Calculated properties

## La5Cu4As4O4Cl2 [I4/mmm], r2SCAN structure
HSE results
resistivity–mean free path product for transport along a, constant-λ approximation: 43.3 ×10⁻¹⁶ Ω m²
(ρ₀λ)_c, constant mean free path: 3.75e+06 ×10⁻¹⁶ Ω m²
resistivity × mean free path (constant MFP, based on direction-averaged conductivity): 65.0 ×10⁻¹⁶ Ω m²